YSH (P63/mmc), biaxial ε∥ = +1%, (11-20) plane; DFT-HSE06 (remark: without LO-TO splitting); highest optical phonon frequency at Γ: 1214 cm⁻¹
Cd3Zn4Se7 (R3m), -2% biaxial strain in the (0001) plane; Stillinger-Weber (force field); energy relative to the unstrained structure: 8.144 meV atom⁻¹; half-trace of the in-plane stress tensor (compression negative): -2.621 GPa
LaYGeMoO8 (I-4); DFT-PBEsol; average high-frequency dielectric constant: 4.782; static refractive index n(0) averaged over directions: 2.187; birefringence n∥ − n⊥ relative to the optic axis: -0.063
MgHgZn3S3Te2 (Cm); MACE-MPA-0+D3(BJ) (machine-learned potential); heat of formation: -0.63 eV atom⁻¹
infinite-layer SrCuO2, +2.25% shear, axes [110] and [001]; AM05; theoretical band gap: 0.00 eV [experiment: unstrained SrCuO2 (phase not stated): optical gap = 1.8 eV]
LuInB2O6 (R-3); DFT-PBEsol; static dielectric constant κ: 11.3
barium palladium silicide BaPd2Si (R-3m), in the BaPd2Ga lattice; DFT-r2SCAN; electron-phonon resistivity at 300 K: 20.8 μΩ·cm
MgBi2O6 (C2/m); DFT-HSE06; me*: 0.27 m₀
Ba2CaB2Se4S2 (P-1); DFT-PBEsol; direction-averaged hole mass mh (harmonic mean): 0.580 m₀; shear modulus (VRH average): 15.18 GPa; Young's modulus E in the Hill approximation: 40.31 GPa; ω_max(Γ) of the simulation cell: 825.5 cm⁻¹; energy of mixing ΔE_mix (reference states: Ba2CaB2S6 and Ba2CaB2Se6, both in space group C2/m): 0.650 meV atom⁻¹; polycrystalline Poisson's ratio ν (Hill average): 0.328
BaCaNi intermetallic (P21/m), [100] axis strained uniaxially by +2%; GAM; average volume per atom: 36.4 Å^3/atom
CaAgRhH6 (F-43m), +0.75% uniaxial strain along [001]; GLLB-SC; theoretical band gap: 4.06 eV
Be4Te3Se (Amm2), +3% biaxial strain in (010), no Poisson relaxation; SCAN+rVV10; energy relative to the unstrained structure: 16.45 meV atom⁻¹; half-trace of the in-plane stress tensor (compression negative): 3.760 GPa